Computed values

ZrFeRhGa in F-43m, (110) surface plane, t<sub>film</sub> = 4.3 Å; DFT-PBEsol; surface energy 1.9 J/m²
PbBrI in Pnma, (010) surface plane, t<sub>film</sub> = 11.2 Å; r²SCAN+rVV10 (remark: doubtful: it includes the strain energy of another functional's geometry); surface energy 0.3 J/m²
Au<sub>3</sub>Ag<sub>6</sub>In<sub>2</sub> in C2/m, (100) surface plane, t<sub>film</sub> = 8.7 Å; HSE12s (remark: doubtful: it includes the strain energy of another functional's geometry); surface energy 0.9 J/m²
MgAu<sub>8</sub>Al<sub>2</sub> in C2/m, (100) surface plane, t<sub>film</sub> = 13.8 Å; hybrid DFT (HSE06) (remark: doubtful: it includes the strain energy of another functional's geometry); surface energy 1.0 J/m²
ZrPd<sub>4</sub>Zn<sub>5</sub> in P4/mmm, (110) surface plane, t<sub>film</sub> = 8.7 Å; DFT (r2SCAN); surface energy 1.4 J/m²
Ga<sub>3</sub>NPSb in P3m1, (11-20) surface plane, t<sub>film</sub> = 7.5 Å; DFT-PBEsol; surface energy 0.2 J/m²
MnAuAg in I4mm, (110) surface plane, t<sub>film</sub> = 9.4 Å; HSEsol (remark: doubtful: it includes the strain energy of another functional's geometry); surface energy 1.1 J/m²
Sc3GeTe2 in Fddd, (001) surface, 6.0 Å film; PET-OMAD-S (machine-learned potential); surface energy 1.5 J/m²
MoIr<sub>2</sub> in Pnma, (100) surface plane, t<sub>film</sub> = 4.8 Å; HSEsol (remark: doubtful: it includes the strain energy of another functional's geometry); surface energy 3.4 J/m²
Au<sub>5</sub>Ag<sub>4</sub>Al in P4/mmm, (110) surface plane, t<sub>film</sub> = 4.2 Å; DFT-PBEsol; surface energy 1.1 J/m²
CdHgS<sub>2</sub> in Pmc2<sub>1</sub>, (010) surface plane, t<sub>film</sub> = 7.2 Å; WC (remark: doubtful: it includes the strain energy of another functional's geometry); surface energy 0.2 J/m²
Hf<sub>3</sub>Ir<sub>3</sub>GaGe<sub>2</sub> in P-62m, (10-10) surface plane, t<sub>film</sub> = 22.5 Å; DFT-PBEsol; surface energy 2.7 J/m²
La2Au2Ga in P4/mbm, (100) surface, 7.9 Å film; hybrid DFT (HSE06) (remark: doubtful: it includes the strain energy of another functional's geometry); surface energy 0.9 J/m²
AuGa in P6<sub>3</sub>/mmc, (11-20) surface plane, t<sub>film</sub> = 5.8 Å; DFT (r2SCAN); surface energy 0.8 J/m²
Ir<sub>8</sub>Rh in I4/mmm, (100) surface plane, t<sub>film</sub> = 8.1 Å; SevenNet-0 (machine-learned potential); surface energy 2.9 J/m²
LaPd<sub>2</sub>GeSb in P4/nmm, (110) surface plane, t<sub>film</sub> = 4.5 Å; DFT-PBEsol; surface energy 1.1 J/m²
HfMoGe in Pnma, (100) surface plane, t<sub>film</sub> = 3.5 Å; vdW-DF2 (remark: doubtful: it includes the strain energy of another functional's geometry); surface energy 2.0 J/m²
caesium peroxide in Cmce, (110) surface plane, t<sub>film</sub> = 13.3 Å; DFT (LDA) (remark: doubtful: it includes the strain energy of another functional's geometry); surface energy 0.4 J/m²
BaNi<sub>3</sub> in R-3m, (11-20) surface plane, t<sub>film</sub> = 6.1 Å; PBEsol+SOC (remark: doubtful: it includes the strain energy of another functional's geometry); surface energy 1.3 J/m²
SrAg2Te2 in P-3m1, (11-20) surface, 6.9 Å film; HISS (remark: doubtful: it includes the strain energy of another functional's geometry); surface energy 0.4 J/m²
Ga<sub>3</sub>N<sub>2</sub>P in Imm2, (100) surface plane, t<sub>film</sub> = 6.8 Å; BEEF-vdW (remark: doubtful: it includes the strain energy of another functional's geometry); surface energy 1.0 J/m²
Nb2RuAl3 in P63/mmc, (10-10) surface, 4.5 Å film; DFT-PBEsol; surface energy 2.0 J/m²
MgHfAs<sub>2</sub> in R-3m, (10-10) surface plane, t<sub>film</sub> = 6.6 Å; TM (remark: doubtful: it includes the strain energy of another functional's geometry); surface energy 1.4 J/m²
Hf<sub>2</sub>CuGe in P2<sub>1</sub>/m, (010) surface plane, t<sub>film</sub> = 3.7 Å; hybrid DFT (HSE06) (remark: doubtful: it includes the strain energy of another functional's geometry); surface energy 2.0 J/m²
RaBiO<sub>2</sub>I in Cmcm, (100) surface plane, t<sub>film</sub> = 6.2 Å; DFT (r2SCAN); surface energy 0.6 J/m²
Ru<sub>5</sub>Ir<sub>6</sub>Co in Immm, (001) surface plane, t<sub>film</sub> = 17.0 Å; DFT-PBEsol; surface energy 3.5 J/m²
Sc<sub>4</sub>PtNi<sub>2</sub>Au in R-3m, (10-10) surface plane, t<sub>film</sub> = 6.6 Å; DFT (r2SCAN); surface energy 1.5 J/m²
silver aluminium oxide in P6<sub>3</sub>/mmc, (10-10) surface plane, t<sub>film</sub> = 7.5 Å; SG4 (remark: doubtful: it includes the strain energy of another functional's geometry); surface energy 1.0 J/m²
Sc2AsTe in R-3m, (10-10) surface, 11.3 Å film; r²SCAN+rVV10; surface energy 1.5 J/m²
Y<sub>4</sub>SeS<sub>2</sub> in R-3m, (11-20) surface plane, t<sub>film</sub> = 9.6 Å; DFT (r2SCAN); surface energy 1.1 J/m²
Pt<sub>2</sub>Sn<sub>5</sub> in R-3m, (10-11) surface plane, t<sub>film</sub> = 11.7 Å; optB86b-vdW (remark: doubtful: it includes the strain energy of another functional's geometry); surface energy 0.7 J/m²
Ga<sub>4</sub>N<sub>2</sub>PAs in Cm, (010) surface plane, t<sub>film</sub> = 8.8 Å; hybrid DFT (HSE06) (remark: doubtful: it includes the strain energy of another functional's geometry); surface energy 0.1 J/m²